W (Im-3m), randomly placed Cr atoms on W sites, 25.0 per 100 lattice sites
functional: DFT (PBEsol)
shortest distance from Cr to the nearest Cr: 2.51 Å
shortest distance from Cr to the nearest W: 2.54 Å
shortest distance from W to the nearest W: 2.59 Å